First-principles data

Crystal & Space group & Case & Theory & Remark & Static dielectric constant & experiment \\
\hline
NaRbS$_{2}$Zn & #15 & - & DFT (PBEsol) & - & 10.3 & - \\
CsTlY2Se4 & P-6m2 & - & DFT (PBEsol) & - & 15.6 & - \\
AgAlC$_{4}$N$_{4}$ & #215 & - & DFT (r2SCAN) & - & 3.2 & - \\
BCd$_{2}$Cl$_{2}$O$_{3}$Rb & #155 & - & r2SCAN+D4 & - & 5.7 & - \\
LaLuSe$_{3}$ & #62 & - & r2SCAN+D3(BJ)-ATM & - & 19.1 & - \\
rhombohedral BiAlO3 & R3c & +2.4% biaxial strain in the (11-20) plane, other dimensions held & DFT (PBEsol) & - & 44.7 & unstrained BiAlO3 (rhombohedral, R3c): static permittivity = 94.2 (ceramic, 298 K) \\
BeZn3Te3S & Cm & - & DFT (r2SCAN) & - & 10.0 & - \\
Ag$_{3}$RbTe$_{2}$ & #164 & -0.8% equibiaxial strain in (0001) & DFT (PBEsol) & - & 8.1 & - \\
CaPbS$_{4}$Sr$_{2}$ & #10 & - & DFT (PBEsol) & - & 16.7 & - \\
CdCs$_{2}$S$_{2}$ & #72 & - & DFT (r2SCAN) & - & 8.7 & - \\
NbO$_{12}$Ta$_{5}$Zr$_{2}$ & #1 & - & DFT (PBEsol) & doubtful & 14.8 & - \\
O$_{2}$Ti-II & - & [010] axis strained uniaxially by +2.4% & r2SCAN+D3(BJ)-ATM & - & 60.1 & unstrained O2Ti (phase not stated): static permittivity = 104 (ceramic, 298 K, at 100 MHz) \\